Calculated properties

Q: What does PBEsol+D3(BJ) give for a (100) slab of ordered GaP0.2As0.8 [Imm2, #44] (film thickness 4.0 Å)?
A: The ionization energy is 5.3 eV.

Task: estimate the DFT (PBEsol) result for the (11-20) surface of NaYTl2Cl6 [R-3] (7.5 Å film).
Answer: ionization energy 6.6 eV